formula & symmetry & theory & alloy formation enthalpy from the Fm$\bar{3}$m parent compounds CaO and MgO [meV per atom] \\
\hline
CaMgO2 & P4/mmm & GGA-PBE & 155.0 \\